Simulation summary

We ran DD-PBE0 on Si self-diffusion along the Σ11 (113)[1-10] symmetric tilt grain boundary in diamond-cubic Si (charge state 0) (remark: not checked against measurements; not relaxed in its magnetic state) and found that its change in diffusion activation energy from bulk to boundary (direction of lowest activation energy) is -1.40 eV.
We ran PBEsol at r2SCAN's lattice on the N_O-N_O complex in rhombohedral AlLaO3 (C1-symmetric defect with net charge +3) and found that its d(N–N) at the defect is 1.194 Å.
When H diffusion along the Σ5 (210)[001] symmetric tilt grain boundary in bcc Mo is calculated with PBEsol (remark: the same calculation in r2SCAN missed its lab check), the segregation energy from the Mo lattice interior, most stable bulk site as reference (negative = stable segregation) is -0.93 eV.
We ran r²SCAN on an O vacancy with added N near the interface of amorphous HfO2 on amorphous InGaZn4O7 (2.7 Å into the amorphous InGaZn4O7 from interface 1) (remark: one site in one model; the glass itself may hold the carrier; the passivant doesn't stay bonded at the defect; the defect moves or rebonds away from this site; includes a wider rearrangement of the stack; an unsure charge correction; its depth differs with its charge; the same calculation in HSE06 missed its lab check) and found that its thermodynamic transition level ε(+5/+4) relative to the valence band maximum of amorphous InGaZn4O7 is 0.86 eV.
When an O vacancy near the interface of amorphous La2O3 on amorphous SiO2 (5.8 Å into the amorphous SiO2 from interface 2, at a site bonded to 2 Si, Fermi level at the VBM of amorphous La2O3, against O2 molecules) is calculated with HSE06 (remark: one site in one model; not checked against measurements), the E_form(q = +1) is 4.50 eV and the E_form(q = 0) is 5.80 eV.
When the loss of one O atom from adsorbed O3 to the Ni(111) surface, leaving O2* and O* is calculated with harmonic transition-state theory on RPBE//rev-vdW-DF2 (remark: a stray imaginary mode, so a lower structure may lie near; it probably has a faster way to split; no saddle, as the path falls straight to the products; further bonds break past the saddle), the log10 of the forward rate coefficient in s⁻¹ at 200 °C is 12.2, the log10 of the forward rate coefficient in s⁻¹ at 300 °C is 12.2 and the log10 of the forward rate coefficient in s⁻¹ at 400 °C is 12.2.
When rutile TiO2 with 2 Sc for Ti and 1 O vacancy in 8 formula units (lowest arrangement found, (110) film clamped to the lattice of IrO2, space group Imm2, the ideal rutile cell's axes a ≤ b) is calculated with PBEsol (remark: not checked against measurements; for one orientation of the dopants; the film keeps a shear from its dopants' order), the cell parameter a is 4.550 Å, the b-axis length is 4.550 Å and the c is 3.157 Å.
When diffusion of interstitial Cl in Mo2C (space group Pbcn) is calculated with PBEsol on rescaled r2SCAN geometries (remark: not checked against measurements; the lowest interstitial has a host atom off its site, which may take a high barrier to reach; in the undisturbed crystal it would dissolve less, bind to vacancies more strongly and perhaps move faster; the small cell strains the saddle, raising its energy; reaching this path from the most stable site may cost more), the 3D migration energy barrier Em without zero-point correction is 2.58 eV and the migration energy Em for three-dimensional diffusion including r2SCAN ZPE is 2.58 eV.
When (Zn, Mo)-codoped GaN in the rocksalt structure (25% and 8.33% of cation sites, respectively) (fully relaxed, single Ga32Zn12Mo4N48 SQS) is calculated with LDA (remark: not checked against measurements), the unit-cell parameter a is 4.233 Å.
When the reaction Co(EtCp)2* → Co(cyclo[C(CHCH3)CHCHCHCH])(EtCp)* + H* on Si-terminated CoSi2(111) precovered with 16.1 Si per nm² (1.49 nm² of surface per periodic cell) is calculated with r2SCAN+rVV10//rev-vdW-DF2 (remark: the same calculation in rev-vdW-DF2 missed its lab check on clean surfaces' barriers; it binds differently on the clean surface), the transition-state energy relative to that on the clean surface, both referenced to the gas phase is 0.05 eV.
We ran HSE06-D3(BJ)//r2SCAN+rVV10 on the ligand transfer F* + Al(C2H5)3 → C2H5* + AlF(C2H5)2, which hands C2H5 to a top Mg atom (originally bonded to 5 F) on MgF2 (110) (simulation cell with a 1.58 nm² cross-section parallel to the surface) (remark: r2SCAN+rVV10 missed its lab check on barriers; a higher saddle may lie on the way; a lower path may exist) and found that its activation barrier relative to the adsorbed state is 1.31 eV, its energy of the transition state relative to the isolated reactants is -0.54 eV, its backward barrier from the adsorbed product state is 0.56 eV and its overall barrier including desorption (largest rise from any state to a later one) is 3.48 eV.
We ran HISS on Mn_Ti in rutile TiO2 (space group P4_2/mnm) (net magnetization 3 μB (q = 0), 4 μB (q = -1)) (remark: depends on the cell's size) and found that its configuration coordinate displacement ΔQ for the 0/-1 transition is 1.70 amu^½ Å and its max. atomic displacement, 0/-1 is 0.17 Å.
When thermal AB-cycle ALD of CoAl (A = CoCl2, B = Al(C2H5)3) on Al/Co-terminated CoAl(110) (doses: 10 Pa for 2 s then 100 Pa for 10 s, with 5 s purges) is calculated with a mean-field microkinetic model on optB88-vdW//rev-vdW-DF2 (worse than guessing on published processes) (remark: this model missed its lab check; growth may be false or begin too cold, as the functionals may put it too far downhill; growth from the precursor alone may be false; self-limited growth, off the film's composition; the amount may depend on the film's assumed reach), the net Al loading per cycle at T = 200 °C is 8.5 atoms/nm² and the net Co loading per cycle at T = 200 °C is 18 atoms/nm².
When a Ga atom (bonded to 4 O; 3.51 Å from the defect) at an O vacancy holding two H (charge +2; as one H on metal and a hydroxyl; the missing O was bonded to 3 Ga; nearest metals Ga at 1.9 Å, Ga at 2.0 Å, Ga at 2.4 Å, In at 3.3 Å and Ga at 3.3 Å) in amorphous In-Ga mixed oxide with a molar In-to-Ga ratio of 1:1 is calculated with LAK on r2SCAN geometries (remark: such values missed their lab check; a learned potential made the glass), the ⁷¹Ga quadrupolar coupling constant C_Q is 13.2 MHz.
When Ru_Ti in antiferrodistortive TiSrO3 (charge 0, spin 1, about C1 symmetry, nucleus: Ti with 6 O at 1.87 to 2.04 Å, 3.92 Å from the atom with the most spin) is calculated with r2SCAN on HSE06 geometries (remark: hardly checked against measurements for such a metal; some of the distortion may be the host's own; in a test radical the isotropic part was over 25% off the all-electron value), the A_iso(⁴⁷Ti) is 1.02 MHz and the dipolar hyperfine constant T for ⁴⁷Ti (A∥ = a_iso + 2T) is -0.08 MHz.
When the gas-phase dissociation Ni(OH)(hfac)⁻ → Ni(hfac)⁻ + OH (hfac: hexafluoroacetylacetonato) is calculated with ωB97M-V//ωB97X-D3(BJ) (remark: not checked against measurements; the double hybrid and the other functionals disagree; a ground state's spin is unsure), the ΔE of dissociation at 0 K is 3.99 eV.
We ran transition-state theory on ωB97M-V//r2SCAN+rVV10 with a CCSD(T) cluster correction on the reaction Ge-H* + AlCl3 → Ge-Cl* + AlHCl2 (ligand's swap with surface hydrogen) on Ge(100)-(2×1), with one H on each dimer atom (1.28 nm² cell) (remark: not checked against measurements; the products lie above the transition state) and found that its lg(r/s⁻¹) per free surface site, gas → TS, 1 Torr, 100 °C is -1.4, its lg(r/s⁻¹) per free surface site, gas → TS, 1 Torr, 200 °C is -0.8, its lg(r/s⁻¹) per free surface site, gas → TS, 1 Torr, 300 °C is -0.4, its lg(r/s⁻¹) per free surface site, gas → TS, 1 Torr, 400 °C is -0.1, its log10[k(100 °C)/s⁻¹], starting from the adsorbed state is -1.1 and its log10[k(200 °C)/s⁻¹], starting from the adsorbed state is 1.8.
When gaseous B(OH2) (name: aquaboron) is calculated with binary-encounter-Bethe (BEB) theory on G0W0 levels//ωB97X-D3(BJ) (remark: not checked against measurements), the kiz (Maxwellian, Te = 2 eV) is 9.7e-16 m³/s, the kiz (Maxwellian, Te = 3 eV) is 4.2e-15 m³/s, the kiz (Maxwellian, Te = 5 eV) is 1.6e-14 m³/s and the kiz (Maxwellian, Te = 10 eV) is 5.4e-14 m³/s.
When S transport along the (11-24)/[1-100] symmetric tilt grain boundary in hexagonal close-packed Ru is calculated with RPBE (remark: the same calculation in r2SCAN missed its lab check), the segregation energy from the Ru lattice interior, most stable bulk site as reference (negative = stable segregation) is -2.21 eV.
We ran HSE06 at r2SCAN's lattice on Be on Ga's site next to Ga on As's site in zinc-blende GaAs (space group F-43m) (charge -1, C3v symmetry) and found that its average Be–As bond length (3 bonds of the defect Be, 64-site supercell, single k-point) is 2.213 Å.
We ran rev-vdW-DF2 on ZrCpCl3 adsorbed on Al-terminated D023-ZrAl3(110) (remark: this method missed its lab check) and found that its ΔE_ads (negative for stable adsorption) is -1.64 eV and its ΔE_form (ref. Zr(s), CH4(g), HCl(g), H2(g)) is -1.25 eV.
When the reaction AlH(CH3)2* → Al(CH3)2* + H* on Al-terminated γ-TiAl(110) precovered with 7.3 Br per nm² (1.37 nm² of surface per periodic cell) is calculated with harmonic transition-state theory on optB88-vdW//rev-vdW-DF2 (remark: the same calculation in rev-vdW-DF2 missed its lab check on clean surfaces' barriers; the layer has a lower arrangement that the search missed; the barrier may be too high, as the path starts above the reactants' lowest state; the saddle has no imaginary mode on a rigid slab; the surface itself rearranges; may include a further rebuilding of the surface; any barrier to entering the layer is left out), the log10 of the unblocked reaction probability per gas-surface encounter at 300 °C (no blocking by the layer) is -1.4.
We ran RPBE on interstitial C next to a vacancy of Ru in RuAl (space group Pm-3m) (remark: not checked against measurements) and found that its formation energy relative to the most stable C site in the extreme Ru-rich limit, where a native defect has zero formation energy is 1.93 eV, its formation energy relative to the most stable C site in the extreme Al-rich limit, where a native defect has zero formation energy is 0.89 eV and its relative formation energy of C (most stable site = 0) at chemical potentials midway between the two limits is 1.41 eV.
When a single Mo adatom at a square-microfacet (A-type) step on the Au(111) surface is calculated with transition-state theory on RPBE with r2SCAN+rVV10's prefactor (remark: the same calculation in r2SCAN+rVV10 missed its lab check on barriers; the adatom is metastable, as it's lower once it enters or rearranges the surface), the single-path hop rate of a step-attached adatom along the step foot at 25 °C is 11000 s⁻¹, the single-path hop rate of a step-attached adatom along the step foot at 100 °C is 570000 s⁻¹, the single-path hop rate of a step-attached adatom along the step foot at 250 °C is 5e+07 s⁻¹ and the single-path hop rate of a step-attached adatom along the step foot at 400 °C is 6e+08 s⁻¹.